r2SCAN gives CuGeTeO6 (C2/c) a sizes of spin moments (with spin-orbit coupling, Cu) of 0.72 μB.
r2SCAN gives ScFePt2 (P4/mmm) a sizes of spin moments (with spin-orbit coupling, Fe) of 3.05 μB.
r2SCAN gives Bi2RuO6 (C2/m) a sizes of spin moments (with spin-orbit coupling, Ru) of 0.63 μB.
r2SCAN gives W9CoAl3C3 (P63/mmc) a sizes of spin moments (with spin-orbit coupling, Co) of 1.10 μB.
r2SCAN gives Mg2CoIr5B2 (P4/mbm) a sizes of spin moments (with spin-orbit coupling, Co) of 2.27 μB.
r2SCAN gives Pu2Rh2In (P4/mbm) a sizes of spin moments (with spin-orbit coupling, Pu) of 4.33 μB, a sizes of spin moments (with spin-orbit coupling, Rh) of 0.24 μB and a net spin moment (with spin-orbit coupling) of 9.23 μB per formula unit.
r2SCAN+rVV10 predicts that RbPuGe2Br8 (P-1) has a sizes of spin moments (with spin-orbit coupling, Pu) of 4.63 μB and a net spin moment (with spin-orbit coupling) of 4.86 μB per formula unit.
r2SCAN+rVV10 gives Tl3YU2Te6 (C2/m) a sizes of spin moments (with spin-orbit coupling, U) of 2.61 μB.
r2SCAN+rVV10 gives TlAmS2 (R-3m) a sizes of spin moments (with spin-orbit coupling, Am) of 5.66 μB.
r2SCAN gives Pu(OH)2Br (P2_1/m) a sizes of spin moments (with spin-orbit coupling, Pu) of 4.32 μB.
r2SCAN predicts that GdPdSb (P6_3mc) has a sizes of spin moments (with spin-orbit coupling, Gd) of 7.04 μB.
r2SCAN+U gives Yb2CuOsO6 (C2/m) a sizes of spin moments (with spin-orbit coupling, Yb) of 0.48 μB, a sizes of spin moments (with spin-orbit coupling, Cu) of 0.55 μB and a sizes of spin moments (with spin-orbit coupling, Os) of 1.18 μB.